Simulation summary

According to PBEsol+DMFT, CsLi3Ta3NbS12 (R-3) has a max. long-lived d moment (PM state) of 0.000 μB and a maximum short-time (τ = 0) d-shell moment of 1.652 μB.
At the PBEsol+DMFT level, the Mn-Pt-Al compound MnPt₂Al₄ (#166) shows a max. long-lived d moment (PM state) of 2.227 μB and a maximum short-time (τ = 0) d-shell moment of 2.721 μB.
According to PBEsol+DMFT, AlB2-type NbB₂ (#191) has a max. long-lived d moment (PM state) of 0.036 μB and a maximum short-time (τ = 0) d-shell moment of 1.678 μB.
According to PBEsol+DMFT, Al at the Ni position in nickel tungsten oxide (NiWO₄) (#13) (1/4 substitution) (remark: not the ground state) has a max. long-lived d moment (PM state) of 1.799 μB and a maximum short-time (τ = 0) d-shell moment of 1.870 μB.
According to PBEsol+DMFT, the (001) surface of Ni4S (P-421c) (5.0 Å film) has a max. long-lived d moment (PM state) of 0.535 μB, a maximum short-time (τ = 0) d-shell moment of 1.048 μB and an effective mass enhancement of 2.901.
At the PBEsol+DMFT level, Pt at the Mn position in Mn-Al compound MnAl (#221) (25% Pt substitution) shows a max. long-lived d moment (PM state) of 2.301 μB and a maximum short-time (τ = 0) d-shell moment of 2.816 μB.
At the PBEsol+DMFT level, PdPS (#198) shows a max. long-lived d moment (PM state) of 0.050 μB and a maximum short-time (τ = 0) d-shell moment of 0.893 μB.
At the PBEsol+DMFT level, the Co-Pd-Fe compound Co₃PdFe (#63) shows a max. long-lived d moment (PM state) of 2.347 μB and a maximum short-time (τ = 0) d-shell moment of 2.668 μB.
At the PBEsol+DMFT level, TiNi5Cu2 (I4/mmm) shows a max. long-lived d moment (PM state) of 0.099 μB and a maximum short-time (τ = 0) d-shell moment of 1.611 μB.
According to PBEsol+DMFT, Bi at the Rh position in zinc rhodium fluoride (ZnRhF₆) (#148) (1/4 substitution) has a max. long-lived d moment (PM state) of 0.909 μB and a maximum short-time (τ = 0) d-shell moment of 1.356 μB.
At the PBEsol+DMFT level, Ni at the Ru position (site 3 of 3) in Ru-Co compound Ru₅Co₂ (#166) (20% Ni substitution) shows a max. long-lived d moment (PM state) of 0.650 μB and a maximum short-time (τ = 0) d-shell moment of 1.603 μB.
According to PBEsol+DMFT, In at the Pt position in L10 FePt (#123) (1/16 substitution) has a max. long-lived d moment (PM state) of 2.661 μB and a maximum short-time (τ = 0) d-shell moment of 2.863 μB.